First-principles data

Within SevenNet-0 (machine-learned potential), MgCd3ZnTe5 in R3m (remark: without LO-TO splitting) is found to have a highest optical phonon frequency at Γ of 252 cm-1.
Within PET-OMat-S (machine-learned potential), LiMg₂Sn in Cm, no. 8 (remark: without LO-TO splitting) is found to have a highest optical phonon frequency at Γ of 295 cm-1.